Computed values

compound  symmetry  case  theory  result
WCoNiSi6  P3m1  at 2.5 GPa  PET-OMat-S (machine-learned potential)  volume 13.8 Å³ per atom
Mg4GeSiO8  F-43m  -  PBEsol  hole effective mass (harmonic mean over directions) 2.071 m_0; Voigt–Reuss–Hill shear modulus 109.3 GPa; Hill-averaged Young's modulus 271.8 GPa; elastic modulus C11 301.1 GPa; elastic modulus C12 113.6 GPa